DFT results

LiCuMnCl6 in P42nm
functional: r2SCAN+U shifted to the HSE06 gap
refractive index n (λ → ∞): 2.11
electronic contribution to the dielectric constant: 4.46
RI at 589 nm: 2.77
zero-frequency electronic birefringence Δn(0): 0.213
refractive-index anisotropy at 589 nm: 0.469
absorption threshold for vertical transitions at α = 1 μm⁻¹: 2.24 eV